Relaxed structures from a DFT study of these cases:
- interstitial O in PtAl2 (Fm-3m)
- interstitial O next to a vacancy of Al in PtAl2 (Fm-3m)
- off-center O on Pt's site in PtAl2 (Fm-3m)
- O at a vacancy of Pt near Pt on Al's site in PtAl2 (Fm-3m)

They can include metastable forms and reference structures, such as a clean host or a free molecule. Learned potentials proposed many of the starting structures, and made any amorphous part.

A periodic cell (Al127OPt64), relaxed in r2SCAN:
192
Lattice="0 11.8118 11.8118 11.8118 0 11.8118 11.8118 11.8118 0" pbc="T T T"
Al 4.4 4.399 1.456
Al 7.377 7.378 1.472
Al 10.35 10.364 1.484
Pt 14.773 11.797 2.976
Pt 11.652 14.899 3.26
Al 4.407 1.503 4.422
Al 4.424 4.42 4.425
Al 7.378 4.422 4.417
Al 4.415 7.351 4.389
Al 7.381 7.382 4.423
Al 10.333 7.379 4.416
Al 10.353 10.344 4.418
Al 7.422 10.363 4.383
Al 13.258 10.353 4.421
Al 13.281 13.282 4.444
Al 1.491 4.479 4.509
Al 10.287 13.285 4.504
Pt 5.883 0.018 5.895
Pt 5.909 5.897 5.892
Pt 11.808 5.909 5.897
Pt 2.974 8.848 5.884
Pt 8.867 8.868 5.878
Pt 14.745 8.882 5.891
Pt 5.922 11.795 5.877
Pt 11.802 11.816 5.927
Pt 14.76 14.769 5.923
Pt 8.802 14.771 5.968
Pt 11.807 17.759 5.955
Al 7.378 1.487 7.374
Al 4.448 4.421 7.389
Al 7.392 4.429 7.388
Al 10.344 4.419 7.377
Al 1.515 7.388 7.39
Al 4.444 7.369 7.37
Al 7.413 7.359 7.375
Al 10.324 7.375 7.383
Al 13.281 7.387 7.376
Al 4.458 10.311 7.36
Al 7.392 10.32 7.37
Al 10.325 10.33 7.383
Al 13.288 10.346 7.393
Al 16.23 10.345 7.38
Al 7.367 13.246 7.396
Al 10.324 13.295 7.41
Al 13.283 13.295 7.405
Al 16.243 13.301 7.398
Al 13.285 16.247 7.41
Al 10.322 16.253 7.425
Pt 8.845 0.004 8.841
Pt 0.008 8.847 8.842
Pt 5.929 8.834 8.847
Pt 2.98 11.79 8.818
Pt 5.91 14.756 8.844
Pt 5.932 2.952 8.881
Pt 2.977 5.896 8.867
Pt 8.882 5.869 8.888
Pt 14.761 5.911 8.853
Pt 11.806 8.861 8.855
Pt 17.697 8.868 8.865
Pt 8.855 11.799 8.87
Pt 14.77 11.819 8.872
Pt 11.805 14.77 8.876
Al 10.349 1.443 10.28
Al 13.28 4.448 10.295
Al 4.453 7.369 10.337
Al 7.4 7.362 10.335
Al 10.34 7.38 10.346
Al 13.282 7.386 10.338
Al 16.232 7.381 10.337
Al 1.561 10.271 10.266
Al 4.453 10.311 10.315
Al 7.379 10.324 10.33
Al 10.34 10.334 10.344
Al 13.287 10.334 10.337
Al 16.236 10.341 10.348
Al 19.179 10.341 10.329
Al 4.45 13.256 10.299
Al 7.384 13.288 10.337
Al 10.332 13.282 10.342
Al 13.287 13.29 10.343
Al 16.252 13.294 10.345
Al 7.368 16.238 10.341
Al 10.325 16.25 10.344
Al 13.295 16.243 10.341
Al 16.257 16.23 10.347
Al 10.334 19.187 10.339
Al 13.297 19.174 10.33
Al 7.443 4.377 10.392
Al 10.379 4.4 10.36
Al 19.235 13.299 10.37
Pt 11.801 23.436 11.657
Pt 5.93 5.886 11.817
Pt 11.818 5.909 11.834
Pt 17.696 5.897 11.817
Pt 2.969 8.843 11.806
Pt 8.853 8.865 11.814
Pt 14.763 8.857 11.818
Pt 20.671 8.869 11.819
Pt 5.903 11.806 11.801
Pt 11.813 11.81 11.818
Pt 17.726 11.819 11.816
Pt 8.858 14.764 11.81
Pt 14.762 14.765 11.818
Pt 11.811 17.724 11.811
Pt 8.989 2.9 11.891
O 12.724 2.627 12.98
Al 22.929 13.59 12.977
Al 13.222 4.336 13.242
Al 7.372 7.395 13.289
Al 10.328 7.4 13.298
Al 13.282 7.394 13.294
Al 16.225 7.369 13.3
Al 4.413 10.344 13.266
Al 7.377 10.342 13.287
Al 10.333 10.338 13.292
Al 13.287 10.335 13.291
Al 16.246 10.336 13.285
Al 19.211 10.353 13.285
Al 4.406 13.266 13.281
Al 7.376 13.288 13.28
Al 10.33 13.289 13.287
Al 13.289 13.288 13.288
Al 16.248 13.293 13.289
Al 19.201 13.299 13.291
Al 7.373 16.236 13.282
Al 10.334 16.242 13.284
Al 13.287 16.245 13.287
Al 16.249 16.238 13.288
Al 19.217 16.223 13.298
Al 10.333 19.194 13.287
Al 13.294 19.193 13.285
Al 16.25 19.181 13.283
Al 13.297 22.173 13.278
Al 10.283 4.525 13.356
Pt 14.717 5.838 14.731
Pt 5.883 8.878 14.758
Pt 11.81 8.86 14.77
Pt 17.729 8.864 14.754
Pt 8.852 11.816 14.762
Pt 14.766 11.816 14.757
Pt 20.705 11.85 14.751
Pt 5.894 14.762 14.75
Pt 11.811 14.766 14.758
Pt 17.722 14.77 14.767
Pt 8.853 17.711 14.755
Pt 14.77 17.715 14.761
Pt 20.631 17.76 14.801
Pt 11.815 20.669 14.757
Al 13.289 7.38 16.236
Al 10.325 10.338 16.236
Al 13.299 10.331 16.233
Al 16.245 10.331 16.219
Al 7.367 10.352 16.237
Al 7.373 13.295 16.232
Al 10.336 13.289 16.234
Al 13.289 13.289 16.232
Al 16.247 13.283 16.23
Al 19.197 13.307 16.24
Al 10.334 16.241 16.234
Al 13.287 16.242 16.236
Al 16.242 16.248 16.24
Al 13.287 19.193 16.233
Al 16.223 19.207 16.238
Al 16.223 22.166 16.233
Al 10.329 7.414 16.26
Al 19.162 16.255 16.263
Al 19.156 19.227 16.262
Al 22.042 16.326 16.383
Pt 11.814 11.806 17.703
Pt 8.857 14.765 17.705
Pt 14.773 14.764 17.703
Pt 17.692 17.741 17.728
Pt 20.648 20.689 17.719
Al 10.333 10.339 19.174
Al 13.297 10.324 19.16
Al 10.339 13.287 19.174
Al 13.301 13.278 19.164
Al 16.253 13.281 19.164
Al 13.292 16.242 19.174
Al 16.232 16.24 19.194
Al 19.166 16.282 19.213
Al 16.221 19.218 19.191
Al 19.177 19.215 19.206
Al 22.111 19.213 19.209
Al 19.168 22.156 19.19
Pt 11.83 14.752 20.653
Pt 20.648 17.732 20.69
Al 13.285 13.227 22.1
Al 16.236 16.216 22.139
Al 22.085 22.086 22.072
Al 19.175 19.206 22.16
Pt 14.821 14.727 23.505

A periodic cell (Al127OPt64), relaxed in r2SCAN:
192
Lattice="0 11.8118 11.8118 11.8118 0 11.8118 11.8118 11.8118 0" pbc="T T T"
Al 4.415 4.401 1.484
Al 7.388 7.387 1.472
Al 10.365 10.365 1.456
Pt 11.803 14.78 2.977
Pt 14.924 11.677 3.26
Al 1.507 4.412 4.421
Al 4.412 4.421 4.418
Al 7.343 4.403 4.384
Al 4.431 7.386 4.416
Al 7.384 7.383 4.423
Al 10.35 7.414 4.389
Al 7.387 10.342 4.417
Al 10.34 10.345 4.425
Al 10.358 13.262 4.422
Al 13.296 13.294 4.443
Al 4.478 1.481 4.503
Al 13.273 10.286 4.509
Pt 8.843 2.97 5.877
Pt 0.02 5.883 5.891
Pt 5.898 5.897 5.878
Pt 11.791 5.916 5.885
Pt 2.957 8.856 5.897
Pt 8.856 8.868 5.892
Pt 11.817 11.808 5.923
Pt 8.882 14.746 5.895
Pt 14.775 14.761 5.928
Pt 14.77 8.818 5.955
Pt 17.774 11.806 5.968
Al 7.397 1.519 7.395
Al 4.44 4.434 7.383
Al 7.373 4.444 7.37
Al 10.306 4.454 7.36
Al 1.484 7.377 7.376
Al 4.44 7.39 7.383
Al 7.352 7.406 7.376
Al 10.321 7.395 7.37
Al 13.25 7.377 7.39
Al 4.421 10.346 7.377
Al 7.372 10.335 7.388
Al 10.317 10.344 7.389
Al 13.291 10.329 7.41
Al 16.254 10.323 7.425
Al 7.386 13.278 7.374
Al 10.333 13.276 7.399
Al 13.294 13.282 7.405
Al 16.252 13.282 7.41
Al 10.346 16.232 7.38
Al 13.289 16.231 7.394
Pt 8.855 0.009 8.844
Pt 11.784 2.975 8.818
Pt 8.836 5.931 8.847
Pt 14.757 5.917 8.842
Pt 5.919 14.761 8.841
Pt 5.909 2.966 8.87
Pt 2.959 5.903 8.855
Pt 0.004 8.853 8.853
Pt 5.883 8.895 8.888
Pt 11.788 8.869 8.867
Pt 8.833 11.813 8.881
Pt 14.771 11.807 8.876
Pt 11.807 14.757 8.872
Pt 8.879 17.708 8.865
Al 10.315 1.508 10.299
Al 7.386 4.441 10.33
Al 10.312 4.453 10.315
Al 13.204 4.494 10.266
Al 4.424 7.384 10.346
Al 7.365 7.403 10.336
Al 10.312 7.395 10.337
Al 13.28 7.403 10.33
Al 16.242 7.39 10.338
Al 1.485 10.316 10.295
Al 10.32 10.347 10.347
Al 13.281 10.333 10.341
Al 16.251 10.327 10.344
Al 19.208 10.339 10.341
Al 4.416 13.321 10.28
Al 10.324 13.283 10.345
Al 13.289 13.286 10.343
Al 16.244 13.294 10.342
Al 19.193 13.289 10.337
Al 7.397 16.236 10.329
Al 10.34 16.236 10.348
Al 13.289 16.242 10.337
Al 16.236 16.243 10.344
Al 10.345 19.195 10.337
Al 13.295 19.191 10.338
Al 4.385 10.364 10.36
Al 7.322 10.388 10.392
Al 7.341 13.277 10.37
Pt 14.776 3.141 11.658
Pt 8.862 2.958 11.801
Pt 11.796 5.922 11.806
Pt 8.834 8.879 11.817
Pt 14.765 8.853 11.811
Pt 11.815 11.811 11.818
Pt 17.719 11.812 11.81
Pt 8.85 14.757 11.816
Pt 14.763 14.766 11.818
Pt 5.906 17.707 11.818
Pt 11.813 17.72 11.818
Pt 17.723 17.711 11.814
Pt 8.88 20.68 11.817
Pt 14.759 20.668 11.834
Pt 5.775 11.864 11.891
O 2.037 12.137 12.978
Al 3.645 12.984 12.976
Al 13.355 22.239 13.244
Al 10.352 4.42 13.266
Al 13.279 4.403 13.278
Al 7.392 7.37 13.289
Al 10.327 7.396 13.283
Al 13.282 7.384 13.284
Al 16.244 7.383 13.287
Al 10.328 10.339 13.288
Al 13.289 10.332 13.287
Al 16.242 10.334 13.284
Al 19.204 10.34 13.282
Al 7.36 10.354 13.298
Al 7.375 13.277 13.291
Al 10.329 13.283 13.289
Al 13.287 13.288 13.288
Al 16.246 13.288 13.287
Al 19.2 13.289 13.28
Al 22.171 13.31 13.282
Al 7.366 16.224 13.284
Al 10.331 16.24 13.285
Al 13.289 16.242 13.291
Al 16.244 16.238 13.292
Al 19.2 16.234 13.287
Al 10.352 19.208 13.3
Al 13.294 19.183 13.294
Al 16.249 19.176 13.298
Al 4.482 10.239 13.357
Pt 11.859 20.739 14.731
Pt 8.882 5.886 14.758
Pt 14.762 5.908 14.757
Pt 11.807 8.862 14.761
Pt 17.724 8.865 14.755
Pt 8.854 11.806 14.767
Pt 14.765 11.81 14.758
Pt 20.683 11.815 14.75
Pt 5.873 14.728 14.752
Pt 11.811 14.761 14.757
Pt 17.724 14.76 14.762
Pt 8.847 17.713 14.754
Pt 14.766 17.716 14.77
Pt 17.757 20.628 14.801
Al 10.353 7.369 16.238
Al 13.29 7.384 16.233
Al 10.335 10.328 16.24
Al 13.29 10.334 16.236
Al 16.242 10.336 16.234
Al 7.379 13.269 16.241
Al 10.33 13.293 16.23
Al 13.287 13.287 16.232
Al 16.241 13.287 16.234
Al 19.204 13.282 16.232
Al 10.331 16.246 16.219
Al 13.278 16.246 16.233
Al 16.252 16.239 16.236
Al 19.209 16.225 16.237
Al 22.166 16.222 16.233
Al 13.287 19.196 16.236
Al 7.414 10.321 16.263
Al 16.247 19.162 16.26
Al 19.233 19.161 16.262
Al 16.347 22.061 16.382
Pt 11.804 11.813 17.703
Pt 17.719 11.812 17.705
Pt 14.763 14.771 17.703
Pt 17.74 17.699 17.719
Pt 20.696 20.647 17.728
Al 10.345 10.336 19.194
Al 13.284 10.335 19.174
Al 10.323 13.295 19.164
Al 13.276 13.299 19.164
Al 16.238 13.289 19.175
Al 16.243 16.237 19.173
Al 19.22 16.232 19.191
Al 13.28 16.253 19.16
Al 16.277 19.175 19.209
Al 19.211 19.173 19.206
Al 22.167 19.17 19.191
Al 19.222 22.106 19.213
Pt 14.747 11.824 20.654
Pt 17.74 20.656 20.69
Al 13.292 13.35 22.1
Al 16.304 16.302 22.072
Al 22.153 22.173 22.139
Al 19.213 19.182 22.16
Pt 11.757 11.85 23.505

A periodic cell (Al127OPt64), relaxed in r2SCAN:
192
Lattice="0 11.8118 11.8118 11.8118 0 11.8118 11.8118 11.8118 0" pbc="T T T"
Pt 5.883 5.893 0.017
Pt 8.85 8.85 0.008
Al 4.408 4.421 1.504
Al 7.377 7.375 1.486
Al 10.342 10.298 1.467
O 12.354 13.045 2.41
Pt 5.915 8.864 2.957
Al 13.167 13.138 4.042
Al 4.398 1.469 4.397
Al 4.413 4.414 4.414
Al 7.382 4.415 4.426
Al 4.44 7.382 4.432
Al 7.387 7.381 4.439
Al 10.345 7.376 4.42
Al 13.298 10.298 4.423
Al 7.41 10.364 4.404
Al 10.372 10.359 4.393
Al 1.463 4.526 4.473
Al 10.262 13.339 4.503
Pt 14.675 14.714 5.805
Pt 5.896 5.873 5.898
Pt 14.756 8.85 5.915
Pt 2.973 8.869 5.901
Pt 8.888 8.884 5.876
Pt 5.915 11.815 5.901
Pt 17.697 11.824 5.901
Pt 11.835 11.859 5.853
Al 4.391 4.365 7.331
Al 7.381 1.474 7.383
Al 7.38 4.418 7.384
Al 10.339 4.415 7.383
Al 1.525 7.398 7.399
Al 4.444 7.364 7.369
Al 7.411 7.365 7.354
Al 10.326 7.381 7.378
Al 13.279 7.375 7.388
Al 4.451 10.329 7.377
Al 7.402 10.332 7.363
Al 16.233 10.335 7.39
Al 10.361 10.364 7.354
Al 13.277 10.351 7.366
Al 7.376 13.293 7.388
Al 10.337 13.299 7.382
Al 13.274 13.289 7.38
Al 16.212 13.302 7.355
Al 13.28 16.234 7.37
Al 10.327 16.267 7.413
Pt 2.975 5.872 8.841
Pt 5.932 8.838 8.832
Pt 11.808 8.864 8.85
Pt 2.972 11.806 8.846
Pt 8.864 11.815 8.849
Pt 8.866 5.873 8.868
Pt 14.747 5.893 8.882
Pt 0.012 8.847 8.856
Pt 17.7 8.87 8.876
Pt 14.761 11.821 8.851
Pt 20.675 11.824 8.879
Pt 5.887 14.76 8.877
Pt 11.809 14.77 8.854
Pt 17.721 14.752 8.856
Al 4.457 7.354 10.308
Al 7.396 7.364 10.321
Al 10.333 7.382 10.325
Al 13.282 7.394 10.341
Al 16.231 7.381 10.346
Al 1.561 10.271 10.283
Al 4.459 10.31 10.306
Al 7.388 10.329 10.314
Al 10.344 10.346 10.325
Al 13.286 10.341 10.327
Al 19.186 10.335 10.344
Al 16.234 10.352 10.342
Al 4.418 13.269 10.347
Al 7.39 13.289 10.331
Al 10.336 13.292 10.331
Al 13.285 13.292 10.33
Al 16.244 13.285 10.333
Al 10.327 16.24 10.333
Al 13.296 16.23 10.328
Al 16.247 16.214 10.33
Al 10.334 19.184 10.344
Al 13.299 19.156 10.322
Al 10.368 1.469 10.367
Al 7.434 4.365 10.374
Al 10.351 4.414 10.352
Al 13.261 4.421 10.357
Al 19.222 13.302 10.365
Al 7.369 16.24 10.351
Pt 0.012 11.659 11.665
Pt 14.773 2.973 11.803
Pt 5.924 5.872 11.79
Pt 11.803 5.926 11.819
Pt 2.979 8.811 11.786
Pt 8.863 8.869 11.791
Pt 14.763 8.872 11.813
Pt 5.919 11.806 11.792
Pt 11.813 11.82 11.809
Pt 17.725 11.821 11.816
Pt 8.859 14.764 11.811
Pt 14.762 14.756 11.815
Pt 11.813 17.703 11.803
Pt 20.772 14.714 11.901
Al 7.365 7.398 13.24
Al 4.481 10.271 13.204
Al 13.288 4.449 13.289
Al 10.292 4.526 13.302
Al 10.327 7.416 13.294
Al 13.281 7.409 13.295
Al 16.235 7.394 13.295
Al 7.395 10.336 13.281
Al 10.333 10.345 13.28
Al 13.288 10.346 13.288
Al 16.249 10.341 13.291
Al 19.21 10.351 13.299
Al 4.409 13.277 13.268
Al 7.381 13.284 13.281
Al 10.332 13.288 13.288
Al 13.288 13.288 13.288
Al 16.247 13.292 13.291
Al 19.196 13.289 13.303
Al 7.379 16.234 13.291
Al 10.335 16.237 13.29
Al 13.289 16.233 13.288
Al 16.248 16.23 13.28
Al 19.206 16.234 13.296
Al 10.338 19.176 13.286
Al 13.3 19.165 13.277
Al 16.255 19.156 13.278
Al 13.312 22.114 13.264
Al 22.534 13.138 13.41
Pt 20.724 11.859 14.741
Pt 11.827 20.654 14.75
Pt 14.757 5.926 14.773
Pt 8.796 5.98 14.772
Pt 5.909 8.847 14.753
Pt 11.807 8.883 14.77
Pt 3.1 11.659 14.753
Pt 8.853 11.812 14.764
Pt 14.767 11.82 14.763
Pt 5.904 14.755 14.76
Pt 11.81 14.759 14.766
Pt 17.723 14.77 14.767
Pt 8.856 17.708 14.767
Pt 14.774 17.703 14.763
Pt 11.653 3.272 14.923
Al 13.282 7.416 16.25
Al 7.377 10.344 16.24
Al 13.297 10.345 16.244
Al 16.251 10.346 16.232
Al 7.377 13.286 16.239
Al 10.335 13.285 16.241
Al 13.288 13.288 16.245
Al 16.245 13.292 16.24
Al 19.194 13.299 16.239
Al 10.335 16.235 16.242
Al 13.287 16.237 16.241
Al 16.244 16.24 16.25
Al 19.163 16.267 16.249
Al 13.291 19.176 16.239
Al 16.232 19.184 16.243
Al 10.32 7.437 16.257
Al 10.325 10.348 16.251
Al 22.054 16.41 16.334
Al 19.163 19.223 16.285
Al 16.275 22.098 16.272
Pt 11.813 11.812 17.723
Pt 8.86 14.755 17.716
Pt 14.766 14.764 17.717
Pt 20.638 14.807 17.75
Pt 11.81 17.708 17.721
Pt 17.696 17.726 17.742
Pt 20.649 20.698 17.739
Pt 11.805 5.98 17.78
Al 10.336 10.344 19.199
Al 13.295 10.336 19.181
Al 10.337 13.286 19.2
Al 13.295 13.284 19.195
Al 16.245 13.289 19.186
Al 13.286 16.234 19.198
Al 16.225 16.24 19.208
Al 19.162 16.262 19.226
Al 16.226 19.195 19.218
Al 19.172 19.213 19.216
Al 22.103 19.223 19.225
Al 19.176 22.167 19.212
Pt 11.817 14.755 20.673
Pt 20.646 17.726 20.692
Al 22.117 22.098 22.113
Al 13.308 13.277 22.168
Al 16.222 16.23 22.167
Al 19.17 19.195 22.162

A periodic cell (Al128OPt63), relaxed in r2SCAN:
192
Lattice="0 11.8118 11.8118 11.8118 0 11.8118 11.8118 11.8118 0" pbc="T T T"
Pt 2.989 2.986 0.013
Pt 5.912 5.916 0.003
Al 1.55 1.598 1.55
Al 4.448 4.455 1.498
Al 7.387 7.39 1.481
Al 10.301 10.227 1.491
Pt 2.916 0.005 2.916
Pt 0.013 2.986 2.989
Pt 5.904 2.955 2.961
Pt 2.963 5.921 2.963
Pt 8.857 5.901 2.96
Pt 5.925 8.888 2.963
Al 4.419 1.465 4.419
Al 4.44 4.445 4.44
Al 7.376 4.438 4.437
Al 1.498 4.455 4.448
Al 4.437 7.403 4.437
Al 7.39 7.398 4.428
Al 10.339 7.389 4.426
Al 13.286 10.339 4.45
Al 7.434 10.401 4.383
Al 10.349 10.352 4.426
Al 10.36 13.299 4.416
Al 13.287 13.285 4.447
Pt 2.961 2.955 5.904
Pt 8.853 2.955 5.902
Pt 0.003 5.916 5.912
Pt 5.916 5.928 5.916
Pt 11.808 5.907 5.906
Pt 2.963 8.888 5.925
Pt 8.857 8.884 5.891
Pt 5.907 11.817 5.907
Pt 11.811 11.811 5.917
Pt 8.854 14.752 5.897
Al 7.386 1.466 7.386
Al 4.437 4.438 7.376
Al 7.386 4.432 7.386
Al 10.348 4.416 7.391
Al 1.481 7.39 7.387
Al 4.428 7.398 7.39
Al 7.392 7.399 7.392
Al 10.324 7.385 7.375
Al 13.283 7.378 7.38
Al 7.377 10.344 7.377
Al 10.332 10.338 7.385
Al 13.29 10.333 7.385
Al 16.238 10.334 7.375
Al 4.383 10.401 7.434
Al 7.379 13.282 7.379
Al 10.332 13.286 7.38
Al 13.293 13.289 7.383
Al 16.244 13.284 7.379
Al 10.332 16.238 7.377
Al 13.29 16.243 7.385
Pt 5.902 2.955 8.853
Pt 2.96 5.901 8.857
Pt 8.866 5.895 8.866
Pt 14.759 5.901 8.856
Pt 5.891 8.884 8.857
Pt 11.809 8.859 8.855
Pt 8.861 11.814 8.861
Pt 14.765 11.811 8.858
Pt 5.897 14.752 8.854
Pt 11.812 14.761 8.852
Pt 11.803 20.664 8.865
Al 10.154 1.617 10.154
Al 7.391 4.416 10.348
Al 13.293 4.431 10.347
Al 4.426 7.389 10.339
Al 7.375 7.385 10.324
Al 10.332 7.392 10.332
Al 13.292 7.388 10.332
Al 16.239 7.381 10.335
Al 1.491 10.227 10.301
Al 7.385 10.338 10.332
Al 10.334 10.334 10.334
Al 13.289 10.332 10.335
Al 16.238 10.332 10.331
Al 19.17 10.326 10.332
Al 4.426 10.352 10.349
Al 7.38 13.286 10.332
Al 10.335 13.287 10.335
Al 13.286 13.284 10.334
Al 16.236 13.288 10.333
Al 19.15 13.281 10.338
Al 7.377 16.238 10.332
Al 10.328 16.228 10.328
Al 13.294 16.229 10.329
Al 16.243 16.239 10.338
Al 10.333 19.154 10.333
Al 13.284 19.156 10.337
Al 10.356 4.46 10.356
Al 4.416 13.299 10.36
Pt 5.906 5.907 11.808
Pt 11.815 5.931 11.815
Pt 8.855 8.859 11.809
Pt 14.771 8.86 11.815
Pt 5.917 11.811 11.811
Pt 11.81 11.806 11.81
Pt 17.71 11.806 11.812
Pt 20.705 14.733 11.817
Pt 8.852 14.761 11.812
Pt 14.765 14.758 11.813
Pt 11.809 17.691 11.809
Pt 8.865 20.664 11.803
Pt 14.746 20.674 11.812
O 12.11 1.043 12.11
Al 22.368 13.309 13.119
Al 10.347 4.431 13.293
Al 13.293 4.469 13.293
Al 7.38 7.378 13.283
Al 10.332 7.388 13.292
Al 13.297 7.394 13.297
Al 16.257 7.399 13.301
Al 4.45 10.339 13.286
Al 7.385 10.333 13.29
Al 10.335 10.332 13.289
Al 13.288 10.336 13.288
Al 16.241 10.338 13.294
Al 19.198 10.351 13.278
Al 4.447 13.285 13.287
Al 7.383 13.289 13.293
Al 10.334 13.284 13.286
Al 13.287 13.283 13.287
Al 16.243 13.285 13.289
Al 19.2 13.289 13.27
Al 7.385 16.243 13.29
Al 10.329 16.229 13.294
Al 13.292 16.227 13.292
Al 16.251 16.234 13.287
Al 19.203 16.231 13.275
Al 13.285 19.145 13.285
Al 10.337 19.156 13.284
Al 16.235 19.192 13.283
Al 13.386 22.022 13.386
Pt 20.803 11.858 14.639
Pt 11.812 20.674 14.746
Pt 8.856 5.901 14.759
Pt 11.815 8.86 14.771
Pt 8.858 11.811 14.765
Pt 14.762 11.814 14.762
Pt 17.727 14.75 14.766
Pt 11.813 14.758 14.765
Pt 14.769 17.702 14.769
Pt 17.717 20.666 14.763
Al 10.335 7.381 16.239
Al 7.375 10.334 16.238
Al 10.331 10.332 16.238
Al 13.294 10.338 16.241
Al 16.249 10.349 16.249
Al 7.379 13.284 16.244
Al 10.333 13.288 16.236
Al 13.289 13.285 16.243
Al 16.246 13.283 16.246
Al 19.233 13.255 16.205
Al 10.338 16.239 16.243
Al 16.243 16.226 16.243
Al 19.193 16.235 16.236
Al 13.283 19.192 16.235
Al 16.238 19.192 16.238
Al 19.188 19.183 16.238
Al 16.226 22.155 16.226
Al 13.301 7.399 16.257
Al 13.287 16.234 16.251
Al 22.134 16.259 16.257
Pt 11.812 11.806 17.71
Pt 14.766 14.75 17.727
Pt 17.712 17.708 17.712
Pt 14.763 20.666 17.717
Pt 20.661 20.664 17.709
Pt 17.714 23.62 17.714
Al 10.338 13.281 19.15
Al 10.332 10.326 19.17
Al 13.278 10.351 19.198
Al 13.27 13.289 19.2
Al 16.205 13.255 19.233
Al 13.275 16.231 19.203
Al 16.236 16.235 19.193
Al 19.187 16.23 19.187
Al 16.238 19.183 19.188
Al 19.188 19.186 19.188
Al 22.14 19.192 19.192
Al 19.191 22.146 19.191
Pt 11.817 14.733 20.705
Pt 20.663 17.706 20.663
Pt 17.709 20.664 20.661
Pt 20.681 23.605 20.681
Pt 14.639 11.858 20.803
Al 16.257 16.259 22.134
Al 19.192 19.192 22.14
Al 22.083 22.066 22.083
Al 13.119 13.309 22.368
